cubic BaSrCrBiS6 (F-43m); DFT-PBE; average volume per atom: 25 Å³ per atom